According to TPSS, W2B (No. 140) (uniaxially strained by -2.25% along [001], zero transverse strain) has a density of states within about 0.2 eV of the Fermi level of 0.582 states/eV per atom.
According to WC, RuMn2C6As6 (No. 162) (remark: not the ground state) has a net magnetic moment of 0.00 μB per atom.
At the PBEsol level, Ti4Mg2CN (No. 164) (uniaxially strained by -1% along [0001]) shows a calculated band gap of 0.00 eV.
At the LDA level, Ge (No. 166) shows a density of states within about 0.2 eV of the Fermi level of 0.449 states/eV per atom and a mean Fermi velocity of 14.50 10⁵ m/s.
According to HSE06, BiY4Sb3 (No. 65) has a calculated band gap of 0.00 eV.
According to OFR2, Ag3RbCl6 (No. 65) has a calculated band gap of 0.00 eV.
According to PBEsol+DMFT, MnFe2Si (Fm-3m) has a calculated band gap of 0.00 eV.
According to WC, ordered RuAs1.5P0.5 (No. 6) has a mean electron effective mass of 0.71 electron masses.
According to PBEsol, Zn3Hf5 (No. 123) (-1% (001) biaxial strain) (remark: doubtful) has an energy relative to the unstrained cell of 1.218 meV/atom.
At the r2SCAN+D3(BJ) level, VTi2S4Te2 (No. 156) shows a density of 4.508 g/cm³, a mean distance to the nearest neighbour of 2.528 Å, a lattice constant a of 3.401 Å, a lattice constant c of 19.50 Å and a mean distance from the Ti site to its 6 nearest neighbours of 2.458 Å.
At the PET-OMat-S (machine-learned potential) level, Zn5SnS3TeSe2 (No. 8) shows a formation energy of -0.55 eV per atom.
According to PBEsol, HgSrBaSi (No. 216) (remark: without LO-TO splitting) has a highest zone-center phonon frequency of 150 cm⁻¹.
At the PBEsol level, Sc2Sn3Se6 (No. 162) shows a formation energy of -0.95 eV per atom.
According to HSE06, Mg2Zn4Se5Te (Cm) (+1% biaxial strain in the (100) plane) has a volume of 25.5 Å³ per atom.
At the r2SCAN level, SnPt2Y (No. 194) (uniaxially strained by +3% along [1-100]) shows a mean transverse strain of -1.006 %.
According to TM, Ir2MoTiY (No. 119) has a calculated band gap of 0.00 eV.
According to PBEsol, TaCa3O6 (No. 12) (+3% (100) biaxial strain) has a density of states within about 0.2 eV of the Fermi level of 0.917 states/eV per atom, an energy relative to the unstrained cell of 14.00 meV/atom and a mean in-plane stress, positive in tension of 5.689 GPa.
According to PET-OMat-S (machine-learned potential), CoZnO2 (No. 47) (remark: doubtful) has a shear modulus (Hill average) of 62.63 GPa, a Young's modulus (Hill average) of 166.6 GPa, a highest zone-centre vibration of the computed cell of 490.0 cm⁻¹, a Poisson's ratio (Hill average) of 0.330, a longitudinal speed of sound in a polycrystal of 6.181 km/s and a transverse speed of sound in a polycrystal of 3.117 km/s.
According to r2SCAN+D3(BJ), CO2-III (Cmce) (at 4 GPa) has a lowest optical phonon at the zone centre (negative if imaginary) of 94.66 cm⁻¹.
According to rMGGAC, GaLiRb2F6 (No. 225) (in the unit cell of K2LiGaF6) has a calculated smallest direct gap of 8.422 eV.
At the HSE06 level, AlMnB (No. 12) (+1.2% (001) biaxial strain) shows a calculated smallest direct gap of 1.187 eV, an energy relative to the unstrained cell of 3.541 meV/atom and a mean in-plane stress, positive in tension of 4.581 GPa.
According to PET-OMat-S (machine-learned potential), Ni3AgCu4In4 (P3m1) has an elastic constant C11 of 165.8 GPa, an elastic constant C12 of 100.8 GPa, an elastic constant C13 of 70.06 GPa, an elastic constant C33 of 128.9 GPa and an elastic constant C44 of 9.61 GPa.
At the MACE-MPA-0 (machine-learned potential) level, BiIn4As2Sb (No. 5) shows a transverse speed of sound in a polycrystal of 1.625 km/s and an elastic Debye temperature of 167.9 K.
According to MACE-MPA-0 (machine-learned potential), Ni3FeS4 (No. 215) has a volume of 16.5 Å³ per atom.